When a trigonal Ga3As2Sb(11-20) slab [No. 156] (4.1 Å film) is calculated with vdW-DF-cx, the ionisation energy is 5.13 eV.

When orthorhombic Ru2RhNiAl4 [No. 25] is calculated with GGA-PBEsol, the electronic density of states near the Fermi level (within about 0.4 eV) is 0.325 states/eV per atom.

We ran GGA-PBE on the (111) surface of CaSr3 [Pm-3m] (10.2 Å film) and found that its surface energy σ is 0.36 J/m2.

When a rhombohedral AgAl(11-20) slab [No. 166] (10.2 Å film) is calculated with GGA-PBEsol, the electronic density of states near the Fermi level (within about 0.2 eV) is 0.405 states/eV per atom.

We ran r²SCAN+rVV10 on a neutral Hf-site vacancy (site 2 of 2) in orthorhombic Hf2ZrSnO8 [No. 47] (24-atom cell, from the pure elements) (remark: doubtful: it includes the strain energy of another functional's geometry) and found that its defect formation enthalpy ΔHf is 19.19 eV.

We ran GGA-PBE on a neutral Sb-site vacancy in indium antimonide-I (32-atom cell, In-rich) and found that its defect formation enthalpy ΔHf is 1.99 eV.

When a (110) film of copper (about 11 Å thick, with Sb for the outermost Cu) is calculated with GGA-PBEsol, the average nearest-neighbor distance ⟨dNN⟩ is 2.516 angstrom, the thickness d from the bottommost to the topmost atom is 10.94 angstrom and the nearest-neighbour distance from a substitution site to the rest of the slab is 2.761 angstrom.

We ran GGA-PBEsol on a neutral Al-site vacancy (site 2 of 3) in monoclinic InGa2Al3N6 [No. 8] (36-atom cell) and found that its net magnetic moment of the simulation cell (spin only) is 2.985 μ_B and its maximum site-projected spin moment is 0.450 μ_B.

When a tetragonal Ca3Cu2O4Cl2(101) slab [No. 139] (11.5 Å film) is calculated with GGA-PBE, the average nearest-neighbor distance ⟨dNN⟩ is 2.217 angstrom, the slab thickness d between the centres of the outermost atoms is 11.23 angstrom and the shortest interatomic distance is 1.907 angstrom.

When a sheet of Pt2SeSTe2 is calculated with GGA-PBEsol (remark: doubtful), the mh* (harmonic average over directions) is 1.250 mₑ.

We ran GGA-PBE on rhombohedral Ga4Al4N4As3P [No. 160] and found that its electronic density of states near the Fermi level (within about 0.4 eV) is 0.129 states/eV per atom and its energy of mixing ΔE_mix (reference states: GaAlNP and GaAlNAs, both in space group R3m) is 4.088 meV atom⁻¹.

When a neutral Ga-site vacancy (site 4 of 4) in trigonal ordered GaSb0.25As0.75 [No. 156] (32-atom cell, from the pure elements) is calculated with GGA-PBEsol (remark: doubtful), the defect formation enthalpy ΔHf is 1.45 eV.